First-principles data

When MnCo (P4/mmm) (double counting: fixed, bands: pbesol, kelvin: 600) is calculated with PBEsol+DMFT at 600 K with a fixed double counting, the magnetic-ion contribution to the states at the poorer edge of the DMFT gap (0 if there is no gap or a wide band sets it) is 0.00 %.

When tetragonal Ru$_{2}$ThGe$_{2}$ (I4/mmm) is calculated with r²SCAN, the rigidity modulus is 78 GPa and the modulus of elasticity is 202 GPa.